Q: What does HSE06 give for the point defect Cl_Si in diamond cubic silicon (Fd3̄m) (charge +2, spin 1/2, about C2v symmetry, nucleus: Si with 4 Si at 2.35 to 2.37 Å, 3.54 Å from the atom with the most spin, mean of 4 alike) (remark: the isotropic part lacks core polarization)?
A: The isotropic part of the ²⁹Si hyperfine tensor is -14.1 MHz and the A_dip(²⁹Si) (A∥ = A_iso + 2A_dip) is -0.73 MHz.